Task: estimate the rev-vdW-DF2//r2SCAN+rVV10 result for the reaction F* + aniline → NHPh* + HF on F-terminated amorphous HfO₂ (6.7 F nm⁻²) (1.19 nm² cell) (remark: not checked against measurements; one patch of a glass that a learned potential made; the slab has a lower form).
Answer: E(adsorbed products) − E(separated reactants) 0.11 eV, energy of the separated products relative to the separated reactants 1.16 eV and desorption energy E_des of the gas-phase product 1.05 eV

Task: estimate the RPBE ΔSCF on r2SCAN+rVV10 geometries result for a Hf atom (in C11H13Hf; bonded to H and 11 C, and to 2 Ru of the surface) of reacted HfCp2Me2 (split into C11H13Hf (on Ru) and CH3 (on Ru)) on clean (0001) surface of ruthenium (coverage 0.99 per nm²) (remark: not checked against measurements; other products may be lower; less sure for a transition metal in a compound).
Answer: core-level Hf 4f7/2 binding-energy shift (relative to Hf bonded to 12 C in gaseous HfCp2Me2, after adding the adsorbate-free surface's work function) -0.43 eV

Task: estimate the hybrid DFT (HSE06) result for the (Hf_{Si} + Vac_{O}) complex in α-quartz O₂Si (space group No. 154) (charge -1, spin 1/2, about C1 symmetry, nucleus: O with 2 Si at 1.59 to 1.68 Å, 3.87 Å from the atom with the most spin) (remark: a lower, rearranged state exists).
Answer: ¹⁷O principal hyperfine coupling constant (smallest in magnitude) -6.39 MHz, ¹⁷O principal hyperfine coupling constant (middle by magnitude) -7.06 MHz, ¹⁷O HFC principal value Aii (greatest in magnitude) -14.6 MHz and core-polarization contribution to the ¹⁷O isotropic hyperfine coupling constant 1.56 MHz

Q: What does rev-vdW-DF2 + harmonic transition-state theory give for inward transport of nitrogen atoms at the (111)-oriented aluminum surface (2.0 N atoms/nm², from its most stable site on the surface to that up to 2.15 Å deep) (remark: a lower route may have been missed)?
A: The log10 k (k in s⁻¹) at 200 °C is 1.5, the log10 k (k in s⁻¹) at 300 °C is 3.5 and the log10 k (k in s⁻¹) at 400 °C is 4.9.

Task: estimate the r2SCAN+rVV10 result for the reaction Si4H10(g) → Si2H5* + Si2H5* (dissociative adsorption) at the two atoms of one dimer (bare Si and bare Si) on Si(001)-(2×1):H surface, apart from the reacting sites (2.36 nm² cell) (remark: this method missed its lab check on barriers; a lower path may exist).
Answer: energy barrier measured from the adsorbed state 0.88 eV, TS energy vs. separated reactants 0.13 eV, backward reaction barrier 2.96 eV and Ea,overall (largest energy increase from any state to a later one) 0.88 eV

Q: What does LAK on r2SCAN geometries give for an O atom (bonded to 2 In and 1 Ga; 2.74 Å from the defect) at an O vacancy (charge 0; the missing O was bonded to 1 In and 2 Ga; nearest metals Ga at 1.5 Å, In at 1.7 Å, Ga at 2.9 Å, In at 3.0 Å and Zn at 3.2 Å) in amorphous indium gallium zinc oxide with an atomic ratio of In:Ga:Zn = 4:2:3 (remark: such values missed their lab check; a learned potential made the glass)?
A: The ¹⁷O QCC (C_Q) is 4.36 MHz.

Q: What does DFT (r2SCAN) give for an O atom (bonded to 1 Ga and 3 Zn; 3.61 Å from the defect) at interstitial H (charge -1; as a hydroxyl; nearest metals In at 2.4 Å, In at 2.5 Å, Ga at 2.6 Å, Zn at 2.7 Å and Zn at 2.8 Å) in amorphous indium gallium zinc oxide with an atomic ratio of In:Ga:Zn = 3:1:2 (remark: such values missed their lab check; a learned potential made the glass; metals trap two of the electrons, and in HSE06 such forms are almost never as stable as charge +1)?
A: The ¹⁷O QCC (C_Q) is -3.64 MHz and the EFG asymmetry parameter η is 0.52.

Q: What does ωB97M-V/C-PCM//B3LYP-D4 give for Si-O bond breaking by HF(aq) plus H₃O⁺(aq) in SiO₂ modeled as a Si(OSiH₃)₂(OH)-OSiH₃ cluster (3 further explicit waters, etchant at 1 mol/L, its parts already together, associative path) (remark: this method missed its lab check; the change with temperature is unreliable)?
A: The common logarithm of the transition-state theory (TST) rate per bond per second with 1 molar pre-associated etchant at 80 °C is -0.8.

Task: estimate the DLPNO-CCSD(T)/CBS//B3LYP-D4 plus ωB97M-V/SMD solvation result for aqueous-phase Si-C bond scission by acidic hydrolysis (H₃O⁺) in the Si(OH)₃-CH₂SiH₃ cluster model of SiC or SiCO (1 further explicit water, etchant at 1 mol/L, dissociative path) (remark: this method missed its lab check; with so few waters the separated reactants lie too high, so the etchant seems too reactive).
Answer: effective activation Gibbs energy at 25 °C (maximum rise above the lowest preceding minimum, reactants included) 156.6 kJ/mol and common logarithm of the transition-state theory (TST) rate per bond per second in 1 molar etchant at 25 °C -14.6

Task: estimate the r2SCAN+rVV10 result for the reaction Si-O + HF → Si-F + H-O of one molecule with one Si-O bond in non-crystalline Si₄O₅N₂ (at one 1.64 Å bond picked for a low transition state, with the attacked Si bonded to 3 O and 1 N, and the leaving O to 2 Si at an angle of 94° to the bond, with the molecule beside it, before it reacts) (remark: a learned potential made the glass).
Answer: Si(attacked)–O(leaving) distance 1.66 Å, separation between the Si under attack and the incoming molecule's F 3.18 Å, distance of the transferred hydrogen atom from the molecule's fluorine atom 0.96 Å and interatomic distance between the departing O and the migrating H 1.62 Å

Q: What does PBE0-D3(BJ)//ωB97M-V give for the gas-phase reaction Nb(NtBu)(NEt2)3 + SiH4 → Nb(NtBu)H(NEt2)2 + SiH3(NEt2) (remark: not checked against measurements; the saddle lies below the separated products; a lower saddle may have been missed)?
A: The HTS − ΣH(separated reactants) at 298 K, one step is 41.6 kJ/mol.

Q: What does DFT (r2SCAN) give for an O atom (bonded to 4 Zn; 3.72 Å from the defect) at interstitial H (charge -1; as a hydroxyl; nearest metals Zn at 2.4 Å, Zn at 2.4 Å, In at 2.6 Å, Zn at 2.7 Å and Zn at 2.7 Å) in amorphous indium gallium zinc oxide with an atomic ratio of In:Ga:Zn = 1:3:6 (remark: not checked against measurements; a learned potential made the glass; metals trap two of the electrons, and in HSE06 such forms are almost never as stable as charge +1; without the cell's charged background, about 0.2 eV higher per unit of positive charge; with the core hole its sign may differ)?
A: The O 1s binding energy shift without final-state effects, relative to the O average in the defect-free film is -0.06 eV and the initial-state chemical shift of the O 1s XPS binding energy from the same atom's defect-free value is -0.22 eV.